Computed values

crystal, symmetry, system, functional, remark, result
a 5-atom Mo cluster on bare IrO2(110), -, -, r²SCAN+rVV10, "the thin slab distorts; this method missed its lab check; reactions weren't searched for, so a lower one may exist", ΔE (surface-bond-breaking vs lowest-energy intact configuration) -1.36 eV
HfZrO4, Pc, "Ga on Hf's site next to W on Hf's site, an ordered alloy, in its lowest form at each charge", r²SCAN, the supercell may bias an open shell's anisotropy; not checked against measurements, "strain derivative of the defect formation energy, dE_f/dε, for biaxial tension in the (001) plane, q = -1, EF at the VBM 48 meV/%; strain derivative of the defect formation energy under uniaxial tension along [100], charge state -1, Fermi level at the VBM 18 meV/%"
gaseous V(NCO)4, -, name: tetrakis(isocyanato)vanadium, ωB97M-V//ωB97X-D3(BJ), -, V 3d character of the added electron's orbital in the geometry-optimised anion 67 %; N 2p character of the added electron's orbital in the geometry-optimised anion 15 %; O 2p character of the added electron's orbital in the geometry-optimised anion 9 %; C 2p character of the added electron's orbital in the geometry-optimised anion 7 %; RMS radius of the excess-electron orbital in the relaxed anion 1.8 Å
"Si0.5Ge0.5(100) dimer row with OH on Si and H on Ge in every dimer, alternating side to side", -, "band of the symmetric N-C stretch of CH3 bonded to N (3 modes per cell) at the reacting site after the step O-H* + Hf(NMe2)4 → O-Hf(NMe2)3* + HNMe2, 1.2 nm² cell", rev-vdW-DF2, not checked against measurements; one random arrangement of the alloy; the product may have lower forms, IR intensity per cell with the field normal to the surface 140 km/mol
In-doped wurtzite CdSe (P6₃mc) with In on 1.39% of the Cd sites (2.4×10²⁰ cm⁻³), -, "periodic array of neutral dopants, at the undoped r2SCAN+rVV10 lattice, no spin-orbit coupling", r²SCAN, the same calculation in HSE06 missed its lab check, Fermi level position with respect to the valence band edge (EF − Ev) 1.881 eV; increase in the optical absorption threshold energy 0.852 eV; electron optical mass 0.271 m0; ħω_p 1.12 eV
"hexagonal MoSi2(10-11), Si termination, with F in a subsurface interstitial site", -, "1.4 F atoms/nm², most stable site up to 2.15 Å deep", RPBE on rescaled rev-vdW-DF2 geometries, the same calculation in rev-vdW-DF2 missed its lab check on pure metals, absorption energy E_abs of F referenced to HF(g) − 1/2 H2(g) (negative when exothermic) 3.76 eV; ΔE vs. F(ads) 4.77 eV
cyclo[C(CH2CH3)(SiH)CHCHCHCH] adsorbed on Co/Si-terminated CoSi2(110), -, -, RPBE//rev-vdW-DF2, the same calculation in rev-vdW-DF2 missed its lab check, "formation energy referenced to gas-phase CH4, SiH4 and H2 8.08 eV"
clean SrO-terminated (001) surface of tetragonal SrTiO3, -, "etch step CF3I(g) → CF3 (on 1 O and 2 Sr) + I (on 2 Sr), with the surface's Ti-O, Sr-O and Sr-O parted (CF3I breaking its C-I bond), 1.21 nm² cell", HSE06-D3(BJ)//r²SCAN+rVV10, not checked against measurements, binding energy of the reactant on the surface before reaction (negative if bound) -1.08 eV; E(product) − E(separated reactants) -3.96 eV
wurtzite AlN, P63mc, "B on Al's site next to Li on Al's site, charge -1, spin 1/2, about C1 symmetry, nucleus: Li with 3 N at 1.94 to 1.97 Å, part of the defect, 2.47 Å from the atom with the most spin", PBEsol on HSE06 geometries, -, a_iso(⁷Li) -3.44 MHz; ⁷Li dipolar hyperfine coupling T (A∥ = a_iso + 2T) 1.93 MHz; ⁷Li quadrupolar coupling constant CQ -0.34 MHz; spin density integrated over the atom's Voronoi cell 0.021 electrons
MgO (magnesium oxide), -, "magnesium-site platinum, charge -1, spin 1/2, about D4h symmetry, nucleus: Mg with 6 O at 1.89 to 2.14 Å, 4.34 Å from the atom with the most spin, mean of 2 alike", HSE, the isotropic part lacks core polarization, smallest-magnitude principal value of the ²⁵Mg hyperfine tensor 1.03 MHz; ²⁵Mg HFC principal component Aii (middle in magnitude) 1.03 MHz; largest-magnitude ²⁵Mg A-tensor eigenvalue 1.06 MHz
the reaction Rh(CH2CHCH2)(CO)2* → Rh(CH2CHCH)(CO)2* + H* on Al/Rh-terminated RhAl(110) precovered with 2.0 CH3CH(CH2)CH3 per nm², -, 1.01 nm² cell, r²SCAN+rVV10//rev-vdW-DF2, "the same calculation in rev-vdW-DF2 missed its lab check on clean surfaces' barriers; the layer rearranges into a higher form than its reference, and a lower one may exist; the barrier may be too high, as the path starts above the reactants' lowest state", "forward barrier Ea,fwd, referenced to the adsorbed reactant 0.96 eV"
cubic yttria, -, "complex of oxygen-site nitrogen and yttrium-site silicon, charge +3, spin 1/2, on the Y site with 6 O at a mean 2.28 Å, about C1 symmetry", HSE, -, total nitrogen spin population 0.74 electrons; total oxygen spin population 0.26 electrons; total silicon spin population 0.00 electrons; total yttrium spin population 0.00 electrons
Zn-substituted polar orthorhombic ZrO2 with Zn on 3.12% of cation sites and 1.56% of the O sites vacant to compensate it, -, "clamped to the polar phase's (111) plane at 0% biaxial strain, in its own lowest orientation, one quasi-random Zr31ZnO63 cell", LDA, not checked against measurements, shortest pseudocubic lattice parameter 5.017 Å; intermediate pseudocubic lattice constant 5.040 Å; longest edge of the pseudocubic cell 5.212 Å
TaN (tantalum nitride), Fm-3m, "isolated [110] wire in vacuum, 0.42 nm in diameter,, 4 atoms per repeat, as Ta2N2, 300 K, current along the wire", r²SCAN, "not checked against measurements; magnetic here, unlike the bulk, perhaps spuriously; another spin state competes; another spin state is nearly tied, and may conduct very differently", Sharvin conductance 2.00 G₀; ballistic conductance per unit cross-sectional area 1.13 ×10¹⁵ S/m²; bulk-normalized ballistic conductance per area 0.686; ratio of electrical conductivity to that of the bulk for a common constant relaxation time 0.519; G↑/(G↑ + G↓) in the ballistic limit (↑ = majority spin) 75 %
isolated Au atom on a graphene sheet under 1.5% in-plane biaxial tensile strain, -, -, r²SCAN+rVV10, this method missed its lab check on metal adatoms, "adatom adsorption energy, E_ads = E(slab+atom) − E(slab) − E(atom) -0.528 eV"
interstitial hydrogen near the interface between GeO2 and Ge(111), -, "6.2 Å into the Ge from interface 1, bonded to 2 Ge at charge +1, bonded to 1 Ge at charge -1", r²SCAN, one site in one model; one charge is only metastable; the same calculation in HSE06 missed its lab check, "Et − Ev (+1/0), Ge 0.27 eV"